DFT results

triclinic MoCrOF4 (space group P-1, no. 2)
functional: r2SCAN+U
density ρ: 4.73 g/cm3
signed distance to the hull of all other phases (positive above): 57 meV/atom